{"formula": "monoclinic Ga2Ca5N4", "sg": "No. 14", "case": "Sc_Ca (site 3 of 3), site fraction 1/20", "xc": "vdW-DF2", "remark": "doubtful", "max. atomic spin moment ms [μ_B]": 0.022}
{"formula": "orthorhombic Gd2Te3", "sg": "No. 62", "xc": "HSE06", "max. atomic spin moment ms [μ_B]": 6.896}
{"formula": "ErSCl", "sg": "Pmmn", "xc": "rVV10", "max. atomic spin moment ms [μ_B]": 2.829}
{"formula": "monoclinic Zn3Mg2S4Se", "sg": "No. 8", "case": "Vac_Mg[0] (next to 3 S and 1 Se), periodic cell with 30 atoms", "xc": "SOGGA11", "max. atomic spin moment ms [μ_B]": 0.001}